DFT results

Ti2CSn (P63/mmc), on the lattice of Ti2CGe / vdW-DF-cx / mean density of states in a window of roughly ±0.2 eV centred on E_F 0.400 states/eV per atom
Mn4FeAl2O (P-3m1, no. 164) / TASK / mean density of states in a window of roughly ±0.2 eV centred on E_F 0.476 states/eV per atom / spin polarization near the Fermi level -22.90 % / highest spin magnetic moment among all atomic sites 3.675 μ_B
Pd7PbP2 (I4/mmm, no. 139), +2.4% equibiaxial strain in (001) / PBEsol (remark: doubtful) / mean density of states in a window of roughly ±0.2 eV centred on E_F 0.496 states/eV per atom
Zr2TaSb (P4/mmm, no. 123) / BLYP / mean density of states in a window of roughly ±0.2 eV centred on E_F 0.590 states/eV per atom / average Fermi velocity 4.096 10⁵ m/s
Co8NiAg (P3m1, no. 156), +2% equibiaxial strain in (11-20) / r2SCAN / mean density of states in a window of roughly ±0.2 eV centred on E_F 0.614 states/eV per atom / spin polarization near the Fermi level -58.18 % / highest spin magnetic moment among all atomic sites 1.872 μ_B
Co2Mg3 (P-3m1, no. 164) / PBEsol+SOC / mean density of states in a window of roughly ±0.2 eV centred on E_F 1.272 states/eV per atom / highest spin magnetic moment among all atomic sites 1.070 μ_B / largest magnitude of the atomic orbital moment μ_L 0.107 μ_B
ordered YP0.25Sb0.75 (Cmmm, no. 65) / LDA / mean density of states in a window of roughly ±0.2 eV centred on E_F 0.150 states/eV per atom
Pt3Ge (I4/mcm, no. 140) / LDA (remark: doubtful: the average over energy may be far from the value at the Fermi level itself, and can even change the other way) / mean density of states in a window of roughly ±0.2 eV centred on E_F 0.265 states/eV per atom
dihafnium silicide (Hf2Si) (I4/mcm, no. 140), under uniaxial strain of +3% in the [100] direction / WC / mean density of states in a window of roughly ±0.2 eV centred on E_F 0.414 states/eV per atom
ordered Sn0.5Ge0.5Pb2 (Cm, no. 8), under uniaxial strain of -2% in the [010] direction / r2SCAN / mean density of states in a window of roughly ±0.2 eV centred on E_F 0.201 states/eV per atom / strain energy E_s 1.595 meV/atom / uniaxial stress (tension positive) -0.677 GPa
RuMo4Ni (P3m1, no. 156) / PBEsol / mean density of states in a window of roughly ±0.2 eV centred on E_F 0.960 states/eV per atom
Nb3Ti2Mo2 (R-3m) / HISS / mean density of states in a window of roughly ±0.2 eV centred on E_F 0.752 states/eV per atom
Ca3YPt4 (I4/mmm), -1.5% uniaxial strain along [001] / PBEsol / mean density of states in a window of roughly ±0.2 eV centred on E_F 0.312 states/eV per atom / strain energy E_s 1.045 meV/atom / uniaxial stress (tension positive) -1.100 GPa
ordered Hf0.2Zr0.8Zn (P4/mmm, no. 123), under uniaxial strain of +1.6% in the [100] direction, other dimensions fixed / OFR2 / mean density of states in a window of roughly ±0.2 eV centred on E_F 0.290 states/eV per atom
Ir8Si (I4/mmm, no. 139) / MN15-L / mean density of states in a window of roughly ±0.2 eV centred on E_F 1.129 states/eV per atom
ZrRu3Ge2Si2 (Pm, no. 6) / SG4 / mean density of states in a window of roughly ±0.2 eV centred on E_F 0.588 states/eV per atom
CsPtF6 (R-3m) / r2SCAN / mean density of states in a window of roughly ±0.2 eV centred on E_F 1.666 states/eV per atom
Cd3SnS2Se2 (Pmm2, no. 25) / MS2 / mean density of states in a window of roughly ±0.2 eV centred on E_F 0.118 states/eV per atom
Li2IrBr2Cl4 (P-1, no. 2), under biaxial strain of +2% in the (001) plane, other dimensions fixed / LDA / mean density of states in a window of roughly ±0.2 eV centred on E_F 0.765 states/eV per atom
Ge3SiC6 (R3m) / vdW-DF-cx / mean density of states in a window of roughly ±0.2 eV centred on E_F 0.135 states/eV per atom
anti-CdCl2-type diyttrium carbide, [11-20], [0001] shear strain component = +3.38% / mBEEF / mean density of states in a window of roughly ±0.2 eV centred on E_F 0.695 states/eV per atom / average Fermi velocity 2.132 10⁵ m/s
BaHgIn (C2/m) / r2SCAN / mean density of states in a window of roughly ±0.2 eV centred on E_F 0.551 states/eV per atom
ScRh5Sb (P4/mmm, no. 123), fixed ScPd5Sb cell / PBEsol / mean density of states in a window of roughly ±0.2 eV centred on E_F 1.117 states/eV per atom
Ru7Rh2Ni (P3m1, no. 156) / LDA / mean density of states in a window of roughly ±0.2 eV centred on E_F 0.995 states/eV per atom
Cu6Sn (R-3m), +0.75% biaxial strain in the (10-10) plane / AM05 / mean density of states in a window of roughly ±0.2 eV centred on E_F 0.296 states/eV per atom
UCuSb (P63/mmc, no. 194) / r2SCAN (remark: doubtful: this method may have relaxed the cell to another structure than the given one) / mean density of states in a window of roughly ±0.2 eV centred on E_F 0.753 states/eV per atom
MoNi7 (Fm-3m, no. 225) / PBEsol / mean density of states in a window of roughly ±0.2 eV centred on E_F 1.346 states/eV per atom / spin polarization near the Fermi level -21.01 %
MoPt5 (P4/mmm, no. 123), fixed CrPt5 cell / PBEsol / mean density of states in a window of roughly ±0.2 eV centred on E_F 1.145 states/eV per atom
Sc2Pd6B (Fm-3m) / LDA / mean density of states in a window of roughly ±0.2 eV centred on E_F 0.713 states/eV per atom
ordered Ta0.5Nb0.5Au4 (P4/m, no. 83) / r2SCAN / mean density of states in a window of roughly ±0.2 eV centred on E_F 0.748 states/eV per atom
Au6InSn2 (C2/m, no. 12), [100], [010] shear strain component = +2.25% / PBEsol / mean density of states in a window of roughly ±0.2 eV centred on E_F 0.355 states/eV per atom / strain energy E_s 0.836 meV/atom / shearing stress (τ) 0.592 GPa
Bi3Se4 (R-3m, no. 166), at 1 gigapascals / r²SCAN+D3(BJ) / mean density of states in a window of roughly ±0.2 eV centred on E_F 0.387 states/eV per atom